First-principles data

compound & symmetry & case & theory & result \\
\hline
ScPd2Sb & Fm-3m & - & DFT (PBEsol) & density of states within about 0.2 eV of the Fermi level 0.344 states/eV per atom; mean Fermi velocity 4.726 10⁵ m/s \\
tetragonal Bi₂Ga₄SSe & I4̄m2, no. 119 & - & DFT (PBEsol) & density of states within about 0.2 eV of the Fermi level 0.315 states/eV per atom \\
hexagonal gadolinium cobalt telluride (Gd₆CoTe₂) & P6̄2m, no. 189 & - & DFT (PBEsol) & density of states within about 0.2 eV of the Fermi level 1.236 states/eV per atom; spin polarisation near the Fermi level -15.56 %; largest spin moment on one atom 6.929 μB \\
SrHfSb2 & R-3m & - & r2SCAN meta-GGA & density of states within about 0.2 eV of the Fermi level 0.171 states/eV per atom; mean Fermi velocity 5.713 10⁵ m/s \\
orthorhombic zirconium tungsten ruthenium silicide (Zr₂WRu₃Si₃) & Amm2, no. 38 & +1.5% biaxial strain parallel to (001) & DFT (PBEsol) & density of states within about 0.2 eV of the Fermi level 0.600 states/eV per atom; energy relative to the unstrained cell 7.377 meV/atom; mean in-plane stress, positive in tension 5.085 GPa \\
tetragonal intermetallic Ir₂CuZn₅ & I4/mmm, no. 139 & - & vdW-DF3-opt1 & density of states within about 0.2 eV of the Fermi level 0.381 states/eV per atom \\
CaYFe2O5 & P4/mmm & on the lattice of BaYFe2O5 & HSE12s & density of states within about 0.2 eV of the Fermi level 0.053 states/eV per atom; spin polarisation near the Fermi level -100 %; largest spin moment on one atom 4.053 μB \\
tetragonal lanthanum gold silicide (LaAu₆Si₂) & P4/mmm, no. 123 & +1.6% biaxial strain parallel to (001) & rVV10 & density of states within about 0.2 eV of the Fermi level 0.382 states/eV per atom \\
tetragonal intermetallic Fe₃Au₂ & P4/mmm, no. 123 & - & r2SCAN meta-GGA & density of states within about 0.2 eV of the Fermi level 0.652 states/eV per atom; spin polarisation near the Fermi level -59.23 %; largest spin moment on one atom 3.258 μB \\
rock-salt CdTe & Fm3̄m, no. 225 & +0.75% biaxial strain parallel to (110) & HSE06 hybrid DFT & density of states within about 0.2 eV of the Fermi level 0.324 states/eV per atom; mean Fermi velocity 5.156 10⁵ m/s; energy relative to the unstrained cell 0.440 meV/atom; mean in-plane stress, positive in tension 0.607 GPa \\
trigonal intermetallic RuCo₆Ag₃ & P3m1, no. 156 & - & r2SCAN meta-GGA & density of states within about 0.2 eV of the Fermi level 0.741 states/eV per atom; spin polarisation near the Fermi level -40.35 %; largest spin moment on one atom 2.016 μB \\
orthorhombic scandium manganese platinum germanide (Sc₃Mn₂PtGe₃) & Amm2, no. 38 & alternating spin-up and spin-down (010) planes & r2SCAN meta-GGA & density of states within about 0.2 eV of the Fermi level 0.712 states/eV per atom; largest spin moment on one atom 3.684 μB; energy relative to the ferromagnetic start 16.90 meV per Mn atom \\
cubic BHf₄O₃ & Pm3̄m, no. 221 & - & DFT-LDA & density of states within about 0.2 eV of the Fermi level 0.434 states/eV per atom \\
orthorhombic intermetallic LaZr₂Pb & Cmcm, no. 63 & using the LaZr₂Sn cell parameters & r2SCAN+SOC & density of states within about 0.2 eV of the Fermi level 0.880 states/eV per atom \\
hexagonal intermetallic Mg₃La₃NiPd₂ & P6̄2m, no. 189 & +1% biaxial strain parallel to (101̄0) & HSE06 hybrid DFT & density of states within about 0.2 eV of the Fermi level 0.612 states/eV per atom; energy relative to the unstrained cell 0.917 meV/atom; mean in-plane stress, positive in tension 0.615 GPa \\
orthorhombic CuPo₂Rb₂ & Ibam, no. 72 & - & r2SCAN meta-GGA & density of states within about 0.2 eV of the Fermi level 0.903 states/eV per atom \\
LuGaAl2O6 & P4/mmm & - & TM & density of states within about 0.2 eV of the Fermi level 0.313 states/eV per atom \\
MoMnFeAl & F-43m & - & HSE06 hybrid DFT & density of states within about 0.2 eV of the Fermi level 0.046 states/eV per atom \\
CrRh6Sn & P4/mmm & - & DFT-LDA & density of states within about 0.2 eV of the Fermi level 0.757 states/eV per atom; spin polarisation near the Fermi level 8.36 %; largest spin moment on one atom 0.354 μB \\
Li3YBi2 & P-3m1 & - & rev-vdW-DF2 & density of states within about 0.2 eV of the Fermi level 0.083 states/eV per atom \\
rhombohedral hafnium tantalum vanadium oxide (HfTaV₂O₆) & R3, no. 146 & under an applied pressure of 10 GPa & r2SCAN meta-GGA & density of states within about 0.2 eV of the Fermi level 0.323 states/eV per atom; spin polarisation near the Fermi level 97.74 %; largest spin moment on one atom 2.341 μB \\
orthorhombic intermetallic TiAl₂ & Cmmm, no. 65 & (100) in-plane biaxial strain of +2.25%, no out-of-plane cell relaxation & vdW-DF2 & density of states within about 0.2 eV of the Fermi level 0.481 states/eV per atom; energy relative to the unstrained cell 11.51 meV/atom; mean in-plane stress, positive in tension 4.617 GPa \\
tetragonal silver neptunium oxide (Ag₄NpO₅) & I4/m, no. 87 & - & r2SCAN meta-GGA & density of states within about 0.2 eV of the Fermi level 0.266 states/eV per atom; shear modulus (Hill average) 24.15 GPa; Young's modulus (Hill average) 66.33 GPa; elastic constant C11 102.9 GPa; elastic constant C12 53.02 GPa; elastic constant C13 82.85 GPa \\
tetragonal C₂Y & I4/mmm, no. 139 & - & DFT-LDA & density of states within about 0.2 eV of the Fermi level 0.238 states/eV per atom; mean Fermi velocity 9.950 10⁵ m/s \\